According to PBE0, PbGePAs (R3m) (under an applied pressure of 4 GPa) has a theoretical E_gap of 0.87 eV.
According to GGA-PBEsol, CaHfO2F2 (R3m) has a theoretical E_gap of 4.67 eV.
According to GGA-PBEsol, ordered Sn0.625Ge0.375 (Cm) (Cm-ordered, unlike-pair fraction 62%) has a theoretical E_gap of 0.00 eV.
At the HSE06@PBE level, Ta2Nb4Se15 (Cm) shows a theoretical E_gap of 0.72 eV.